Formula  Symmetry  System  Functional  Remark  Result
Rb2CdNiF6  Fm-3m  neutral Cu interstitial, 30-atom cell  PBEsol+U  not the ground state  M_tot per cell 5.001 μB; highest spin magnetic moment among all atomic sites 1.759 μB
Ge5Si  P21  nitrogen atom occupying a germanium lattice site (site 2 of 5), 1 in 20  PET-MAD-S 1.6 (machine-learned potential)  -  substitutional energy 1.3 eV
LiSrP  P-6m2  -  HISS  -  calculated Eg (direct) 2.080 eV
Y2NBi  P4/nmm  -  MACE-MPA-0 (machine-learned potential)  -  heat of formation -1.3 eV atom⁻¹
YFeB  P4/nmm  (100) surface, 8.8 Å film  rev-vdW-DF2  -  magnetic moment per atom 0.0 Bohr magnetons per atom
ThPo2Br2  C2/m  -  PBEsol  -  lattice parameter a 7.231 Å; b-axis length 14.30 Å; lattice parameter c 7.447 Å
W4MoO12  I4/mmm  neutral O interstitial, 34-atom cell  PBEsol  doubtful  M_tot per cell 2.926 μB
In5Cu2Sr (010)  C2/m  7.8 Å film  r2SCAN  -  ⟨dNN⟩ 2.742 Å; geometric slab thickness excluding atomic radii 6.784 Å; smallest interatomic separation 2.596 Å
Ta3Os  P4/mmm  -  PET-OMat-S (machine-learned potential)  -  cell volume per atom 17 Å³/atom
SrZnGa2  Cmcm  (110) surface, 8.5 Å film  PBEsol  -  electronic density of states near the Fermi level (within about 0.2 eV) 0.371 states/eV per atom
Al3Ga5P2As6  Pm  neutral phosphorus vacancy defect (next to 2 Al and 2 Ga), 32-atom cell, from the pure elements  LDA  doubtful: it includes the strain energy of another functional's geometry  defect formation enthalpy ΔHf 3.5 eV
Zn3CuSr (100)  Cmcm  9.0 Å film  HSEsol  -  calculated energy gap 0.0 eV
Ta3Cu2Al3  P3m1  -  EAM (force field)  -  lowest optical phonon frequency at Γ (imaginary shown as negative) 45.39 cm^-1
Bi2Mn2Ca  P-3m1  neutral bismuth vacancy defect, 30-atom cell  LDA  doubtful: the moment doesn't fit the electron count, so bands are partly filled on this k-mesh  calculated energy of the lowest unoccupied state relative to the highest occupied state 0.000 eV
CdAu2MgBa  C2  -  SG4  -  calculated energy gap 0.0 eV
Ga4Ru4Ca3  I-43m  neutral calcium vacancy defect, 33-atom cell, from the pure elements  SevenNet-l3i5 (machine-learned potential)  -  defect formation enthalpy ΔHf 2.3 eV